Simulation summary

Crystal; System; Method; Remark; Result
4H-silicon carbide; F–Mg defect pair (F(i)–Mg(Si)), polytype: 4H, charge: +1, symmetry: C1 (almost Cs); HSE06 at r²SCAN's lattice; the ground state's spin is unsure; "length of the defect's F-C bond 1.444 angstrom; length of the defect's Mg-F bond 1.782 angstrom"
a-In–Ga–Zn–O with cation ratio In:Ga:Zn = 3:1:1; "O atom (bonded to 1 In, 1 Ga and 1 Zn; 3.85 Å from the defect) at an O vacancy (charge 0; the missing O was bonded to 4 In; nearest metals In at 1.8 Å, In at 1.9 Å, In at 2.3 Å, In at 2.8 Å and Zn at 3.8 Å)"; HSE06 on r²SCAN geometries; "such values missed their lab check; a learned potential made the glass; the structure isn't a minimum in HSE06; includes a lasting rearrangement of the glass"; ¹⁷O quadrupolar coupling constant C_Q 5.57 MHz